Computed values

compound	space group	method	net magnetization [μB/atom]
Li2NiFe3F12	P2, monoclinic	HSE06	0.67
calcium hexaborate (CaB6O10)	Pm, monoclinic	r2SCAN	0.00
potassium borofluoride (KBF4)	I4_1/a, tetragonal	r2SCAN0	0.00
YCoGa2	Cmmm, orthorhombic	r2SCAN	0.00
K2BaGeS4	Cc	PBE	0.00
Th2ZrO6	Immm, orthorhombic	r2SCAN	0.00
Na2In2GeSe6	Cc, monoclinic	r2SCAN+rVV10	0.00
Li2ZnSiS4	I-4, tetragonal	HSE06	0.00